compound  space group  method  remark  calculated band gap [eV]  experimental value
tetragonal intermetallic Mg3Ir3Ga2  P-4m2  r2SCAN  -  0.00  -
Ba3Er4O9  P3  HSE06  4f levels left out  4.92  -
tetragonal CdInAlTe4 (cadmium indium aluminum telluride)  I-4  HSE06  -  2.15  -
rhombohedral Li3S4Sb  R3c  r2SCAN  -  1.97  -
monoclinic Y2Co17C (yttrium cobalt carbide)  C2/m  r2SCAN  -  0.00  -
trigonal Ra2SnCl6 (radium tin chloride)  P31m  HSE06  -  4.54  -
monoclinic AlF4H3O  C2/m  HSE06  -  9.50  -
trigonal CaZn2As2 (calcium zinc arsenide)  P-3m1  DD-r2SCANH with spin-orbit coupling  -  1.28  -
Hf2Br3Cl3  Pmmn  HSE06  -  0.70  -
orthorhombic Cs3CuO3 (cesium copper oxide)  Cmcm  r2SCAN  -  0.83  -
monoclinic ordered Cs2SnI3.5Br2.5  Pm  r2SCAN+rVV10  -  0.70  -
rhombohedral KTbS2 (potassium terbium sulfide)  R-3m  HSE06  4f levels left out  3.12  -
orthorhombic CsTe (cesium telluride)  Immm  HSE06  -  1.84  -
tetragonal Cl4NRe  I4  GW (G0W0 from r2SCAN)  -  2.24  -
ZrNiSi  P-62m  PBE  -  0.00  -
anti-Ruddlesden–Popper Bi2Ca4O  -  DD-r2SCANH with spin-orbit coupling  -  1.12  -
tetragonal intermetallic CsNa4Cu  I4/mcm  r2SCAN  -  0.00  -
orthorhombic intermetallic LiBaBi  Pnma  HSE06  -  0.91  -
Li2BaSi2  I4/mmm  PBE  -  0.00  -
15R-SZn  -  r2SCAN+rVV10  -  2.73  SZn (phase not stated): band gap 3.6 eV (bulk)
cubic NaBa2TcH6 (sodium barium technetium hydride)  Fm-3m  HSE06  -  2.15  -
KTlCl2  R-3m  HSE06  -  4.67  -
monoclinic ClF2RbSn  Cm  evGW0  -  5.78  -
cubic Ba3IrBr3 (barium iridium bromide)  Pm-3m  HSE06 with spin-orbit coupling  -  1.10  -